First-principles data

intermetallic Pd4Mg3Al [Im-3m, no. 229] by AM05 -> near-Fermi-level density of states (DOS, window half-width ≈ 0.4 eV) 0.392 states/eV per atom
Nb3Te [Pm-3n], Al substituting for Nb, 1 in 24 by r2SCAN+rVV10 -> near-Fermi-level density of states (DOS, window half-width ≈ 0.4 eV) 0.516 states/eV per atom